DFT results

Crystal & Symmetry & Case & Method & Remark & Result \\
\hline
bixbyite In$_{2}$O$_{3}$ & - & O$_\text{i}$ center, charge +1, spin 1/2, about C1 symmetry, nucleus: In with 6 O at 2.13 to 2.25 Å, 4.85 Å from the atom with the most spin & r²SCAN on HSE06 geometries & - & ¹¹⁵In nuclear quadrupole coupling constant -72.4 MHz; net spin within the atom's Voronoi cell 0.000 electrons \\
amorphous InGaZnO4 & - & O atom (bonded to 2 In, 1 Ga and 1 Zn; 2.68 Å from the defect) at interstitial H (charge -1; as H on metal; nearest metals Zn at 1.6 Å, Ga at 1.8 Å, Ga at 2.7 Å, In at 3.1 Å and Ga at 3.3 Å) & HSE06 on r²SCAN geometries & such values missed their lab check; a learned potential made the glass; usually not the lowest form at this charge & nuclear quadrupole coupling constant C_Q of ¹⁷O -3.24 MHz \\
cubic Si & Fd$\bar{3}$m, No. 227 & Mo_i at the interstitial-type Frank partial, Burgers vector 1/3⟨111⟩, line along ⟨110⟩, fault plane (111), core structure: 5/7 ring, with every atom fourfold, one defect per 15.4 Å of line & DFT-r2SCAN & this method missed its lab check & dislocation binding energy of the defect with charge 0, positive if attractive 0.76 eV; dislocation binding energy of the defect with charge +1, positive if attractive 0.80 eV \\
tetragonal Si2 W1 & I4/mmm, No. 139 & free-standing [100] nanowire (d = 1.26 nm), 30 atoms/cell, cell formula W$_{10}$Si$_{20}$, 300 K, I ∥ wire axis & DFT-r2SCAN & not checked against measurements; another spin state competes & ballistic conductance G$_{b}$ 5.50 G₀; ballistic conductance per unit cross-sectional area 0.340 ×10¹⁵ S/m²; ballistic conductance per area normalized to the bulk value 2.64; CRTA conductivity divided by the bulk value at identical τ 0.949 \\
oxygen vacancy (V_O) close to the interface between amorphous HfO$_{2}$ and amorphous In$_{2}$O$_{3}$ & - & 0.6 Å into the amorphous In2O3 from interface 1, total charge +1, reaction: H in the O vacancy → the vacancy + H on a nearby anion & HSE06 + transition-state theory with a kT/h prefactor & one path at one site in one model; an end point may not be fully relaxed; the products have a lower arrangement; not checked against measurements & common logarithm of the zero-point-corrected back-reaction rate in s⁻¹ at 125 °C -1.1; common logarithm of the zero-point-corrected back-reaction rate in s⁻¹ at 400 °C 4.8 \\
HfCl$_{4}$ adsorbate on non-crystalline Ta$_{2}$O$_{5}$ with an areal density of 4.7 OH groups per nm² & - & coverage 0.79 × 10¹⁴ cm⁻², molecular state & ωB97M-V//r²SCAN+rVV10 & not checked against measurements; distant slab atoms move, so it may depend on the cell's size; one small patch, and a learned potential made the glass; the surface is metastable, as it has a lower form & adsorbate binding energy E$_{b}$ (more negative = stronger binding) -2.37 eV \\
dissociation of cyclo[CH(O)CH$_{2}$CH$_{2}$CHCHCH$_{2}$CH$_{2}$CH]* into COD* and O* on the Ir(111) surface & - & cod: 1,5-cyclooctadiene & RPBE//rev-vdW-DF2 & not checked against measurements & ΔE$_{rxn}$ (species adsorbed separately) -0.31 eV \\
CCCC on Al/Ir-terminated IrAl(110) & - & - & r²SCAN+rVV10//rev-vdW-DF2 & the same calculation in rev-vdW-DF2 missed its lab check & ΔE$_{f}$ [CH$_{4}$(g)/H$_{2}$(g) reference] 8.22 eV \\
gaseous Co(MeCp)H & - & name: hydrido(methylcyclopentadienyl)cobalt & r²SCAN-D4//ωB97X-D3(BJ) & not checked against measurements & vertical IP 7.89 eV; adiabatic ionization potential with rearrangement of the cation 7.37 eV; vertical electron affinity (VEA) 0.98 eV; adiabatic electron affinity 1.13 eV; vertical photodetachment energy of the anion 1.23 eV \\
bare Mo(110) slab & - & O atom (bonded to C and Si, and to 2 Mo of the surface) of intact adsorbed Si(OEt)4, surface concentration Γ = 0.89 nm⁻² & r²SCAN on r²SCAN+rVV10 geometries & partly dissociated, with a bond stretched by over 18% & net Bader charge of the oxygen atom in the ground state -1.29 e; q$_{Bader}$(O) with the core hole (hole charge included) -0.81 e; adsorbate Bader electron gain in the core-hole state (overstates charge transfer) 0.58 \\
tetragonal (P42/nmc) Hf0.5Zr0.5O2 with N on 3.12% of the anion sites and compensating vacancies on 1.56% of the O sites & - & stress-free, one quasi-random Hf16Zr16O61N2 cell & DFT-r2SCAN & not checked against measurements & mean optical dielectric constant 4.99 \\
monoclinic HfO$_{2}$(001) hydroxylated to 7.6 bridged OH groups/nm² & - & O atom (in C2H3O2; bonded to C; accepting 2 H bonds from O) of reacted acetic acid (split into C2H3O2 (on Hf) and H (on O)), surface concentration Γ = 0.95 nm⁻² & PBEsol ΔSCF on r²SCAN+rVV10 geometries & not checked against measurements; other products may be lower & O 1s binding energy minus that of O bonded to C in gaseous AcOH -1.48 eV \\
the aqueous cleavage of the Si-Si bond of SiH2-SiH2 in the ring SiH2(SiH2)3 (a cluster model of amorphous silicon) by HF & - & 3 further explicit waters, etchant at 1 mol/L, associative path & LC-ωPBE-D3(BJ)/SMD//B3LYP-D4 & this method missed its lab check & Gibbs energy ΔG of the post-reactive complex relative to the reactants at infinite separation (25 °C) -91.3 kJ mol⁻¹ \\
tetragonal Au1 Si3 Sr1 & I4mm, No. 107 & cell and coordinates from the r²SCAN meta-GGA & LAK + Boltzmann transport with a constant mean free path & the same calculation in r2SCAN missed its lab check; so anisotropic that a polycrystal's value can lie far from the mean & apparent charge-carrier density from the modulus of the mean Hall constant at 295 K 0.801 ×10²² cm⁻³; μ$_{Hall}$/ℓ (T = 295 K, MFP ℓ in nm) 4.22 cm²/Vs \\
gaseous RhCp(CO)(PMe3) & - & name: carbonyl(cyclopentadienyl)(trimethylphosphine)rhodium & ωB97X-D3(BJ) & - & Rh Hirshfeld charge 0.13 e; Hirshfeld charge on the Cp ligand -0.18 e; total Hirshfeld charge of the carbon monoxide ligand -0.16 e; Hirshfeld charge on the trimethylphosphine ligand 0.22 e \\
amorphous SiO$_{2}$ with a surface OH density of 4.1 nm⁻² & - & O atom (in C6H15O3Si; bonded to C and Si; accepting an H bond from O) of the adsorbed product of the step O-H* + Si(OEt)4 → O-Si(OEt)3* + EtOH, surface concentration Γ = 0.69 nm⁻² & r²SCAN+rVV10 & one small patch, and a learned potential made the glass; the surface is metastable, as it has a lower form; the product may have lower forms & d_O-C 1.45 Å; d_O-Si 1.64 Å; d(H···A) of the H-bond accepted from O 1.75 Å; Δz above the uppermost heavy atom of the adsorbate-free surface 0.7 Å \\
cubic GaAs & - & C$_\text{As}$ center, charge -1, atom: As with 4 Ga at 2.45 to 2.52 Å, 3.9 Å from the defect & DFT-r2SCAN & - & net Bader charge on As in the ground state -0.68 e; defect-induced change in the Bader charge on arsenic -0.01 e \\
process RhClBr$_{2}$(g) + e⁻ → RhBr$_{2}$(g) + Cl⁺(g) + 2e⁻ & - & - & CCSD(T)//ωB97X-D3(BJ) & not checked against measurements; a ground state's spin is unsure & reaction threshold energy from thermochemistry at 0 K 15.17 eV \\
La-substituted Al$_{0.67}$Sc$_{0.33}$N in the zinc blende structure, with a La cation site fraction of 16.7% & - & zero external stress, random alloy modelled by one Al$_{24}$Sc$_{16}$La$_{8}$N$_{48}$ SQS & r²SCAN+rVV10 & not checked against measurements & a-axis lattice parameter 4.713 Å \\
gaseous GaF(OH) & - & name: fluoro(hydroxo)gallium & binary-encounter-Bethe (BEB) theory on Hartree-Fock orbitals with an ωB97M-V threshold & not checked against measurements & total electron-impact ionization cross section Q$_{ion}$(10 eV) 0.0256 Å²; total electron-impact ionization cross section Q$_{ion}$(12 eV) 0.166 Å²; total electron-impact ionization cross section Q$_{ion}$(15 eV) 0.434 Å²; total electron-impact ionization cross section Q$_{ion}$(20 eV) 1.33 Å²; total electron-impact ionization cross section Q$_{ion}$(30 eV) 2.92 Å²; total electron-impact ionization cross section Q$_{ion}$(50 eV) 4.55 Å² \\
[Ru(H$_{2}$O)$_{6}$]³⁺(aq) + SO$_{4}$²⁻(aq) ⇌ [Ru(SO$_{4}$)(H$_{2}$O)$_{5}$]⁺(aq) + H$_{2}$O & - & ligand, in any protonation state: sulfate & PBE0-D3(BJ)/SMD//B3LYP-D4 with 12 explicit outer waters & the same calculation in ωB97M-V/SMD missed its lab check; the method's mean absolute error on like measurements is 2.2 log units; a structure keeps a stray imaginary mode & log10 of the complex formation constant at 25 °C 5.9 \\
c-[C(C)CHCHC(CC)CHCH]* + O* → c-[C(C)CCHC(CC)CHCH]* + OH* on Ru(0001) & - & - & optB88-vdW//rev-vdW-DF2 & the same calculation in rev-vdW-DF2 missed its lab check; the barrier may be too low, as DFT didn't follow the whole path & barrier height from the separately adsorbed reactants 1.98 eV \\
gaseous MoI4 & - & name: molybdenum tetraiodide & ωB97M-V//ωB97X-D3(BJ) & - & cation energy change on optimisation from the neutral molecule's geometry -0.01 eV; change in anion energy upon geometry optimization from the neutral structure -0.69 eV \\
hydrogenated amorphous silicon carbon nitride (SiCN:H) with 39 at.% H (model composition Si$_{36}$N$_{22}$C$_{28}$H$_{54}$) & - & reaction Si-H + HCl → Si-Cl + H2 of one molecule with one Si-H bond, at one 1.49 Å bond picked as typical, with the attacked Si bonded to 1 H, 2 N and 1 C, and the leaving H to 1 Si, at the transition state & r²SCAN+rVV10 & the glass is a bond-switching model & imaginary-mode wavenumber with the rest of the host held rigid 500 1/cm; d(Si–H) between the attacked and leaving atoms 2.09 Å; Si(attacked)–Cl(molecule) distance 2.84 Å; distance between the Cl of the molecule and the transferred H 2.00 Å; d(H_leaving–H_transferred) 0.80 Å \\
ZnSe & F-43m & cleavage on the (110) plane, cut between atomic planes 2.00 Å apart, with Zn and Se outermost on both sides & HSE06 on r²SCAN geometries & not checked against measurements & work of cleavage into two relaxed (1×1) surfaces 0.723 J m-2 \\
the gas-phase dissociative ionization e⁻ + Hf(NMe2)(OH)2 → Hf(NMe2)(OH) + OH⁺ + 2 e⁻ & - & - & CCSD(T)//ωB97X-D3(BJ) & not checked against measurements & reaction threshold energy from thermochemistry at 0 K 18.31 eV \\
a-InGaZnO (In:Ga:Zn = 3:1:2) & - & O atom (bonded to 2 In and 2 Zn at 1.94 to 2.42 Å), non-defective cell, melt-quench realization 2 & LAK on r²SCAN geometries & such values missed their lab check; a learned potential made the glass & nuclear quadrupole coupling constant C_Q of ¹⁷O -2.56 MHz \\
B2 ScAg & Pm-3m & r2SCAN structure & PBEsol + Boltzmann transport with a constant mean free path & the same calculation in r2SCAN missed its lab check & ordinary R$_{H}$ (295 K, B → 0) 0.374 ×10⁻¹⁰ m³/C \\
amorphous In-Ga oxide (In:Ga = 3:1) & - & O atom (bonded to 3 In at 2.11 to 2.17 Å), defect-free, quenched sample 4 & r²SCAN with semicore states & such values missed their lab check; a learned potential made the glass & nuclear quadrupole coupling constant C_Q of ¹⁷O 3.80 MHz \\
Re single atom on divacancy-defective freestanding h-BN monolayer & - & - & HSE06+rVV10 on r²SCAN+rVV10 geometries & the same calculation in r2SCAN+rVV10 missed its lab check & energy of the most strongly bound site measured from the adatom state on the pristine sheet -8.41 eV; ΔE$_{TS}$ for passing through the sheet (ref. adatom on pristine sheet) -7.66 eV \\
theta-Al2O3 & C2/m & F on O's site next to interstitial H, charge 0, at a 3-fold site of O, C1 symmetry, local vibrational mode: the 2nd highest of 3 & DFT-r2SCAN & - & mode kinetic energy fraction on the defect H 0.97 \\
gas-phase dissociative ionization e⁻ + AlCl(SMe) → AlCl⁺ + SMe + 2 e⁻ & - & - & r²SCAN-D4//ωB97X-D3(BJ) & not checked against measurements & reaction threshold energy from thermochemistry at 0 K 11.01 eV \\